harmonic transition-state theory on RPBE//rev-vdW-DF2 predicts that the reaction SiHCl3* → SiHCl2* + Cl* on Si-terminated PtSi(011) (axes b < a < c) precovered with 6.3 Cl per nm² (in-plane cell area 1.58 nm²) (remark: the barrier may be too high, as the path starts above the reactants' lowest state; the surface itself rearranges; the reactant is unbound in this method, so this means little) has a log10 of the forward rate constant in s⁻¹ (200 °C) of -23.9, a log10 of the forward rate constant in s⁻¹ (300 °C) of -17.7 and a log10 of the forward rate constant in s⁻¹ (400 °C) of -13.3. harmonic transition-state theory on optB88-vdW//rev-vdW-DF2 predicts that the reaction Al(iPr-amd)Cl* → Al(iPr-amd)* + Cl* on Al-terminated Ni2Al3(10-11) (iPr-amd: N,N'-diisopropylacetamidinate) (remark: the same calculation in rev-vdW-DF2 missed its lab check on barriers) has a log10 of the forward rate constant in s⁻¹ (200 °C) of 2.1, a log10 of the forward rate constant in s⁻¹ (300 °C) of 4.2, a log10 of the forward rate constant in s⁻¹ (400 °C) of 5.7 and a log10 of the backward rate constant in s⁻¹ (300 °C, per site at unit coverages) of 5.9.